DFT results

At the HSE06 on r²SCAN geometries (VASP) level, Pb on Si's site at the quadruple Shockley stacking fault (4,4) on (0001) in SiC [P63mc] (4H polytype, Zhdanov numbers counted towards the Si face, charge 0, relative to its hexagonal site in the bulk) (remark: not checked against measurements) shows an E_site (hexagonal stacking, 0.9 Å from the fault midplane toward the anion face) of -0.005 eV and an E_seg (cubic stacking, 1.6 Å from the fault midplane toward the cation face) of 0.083 eV.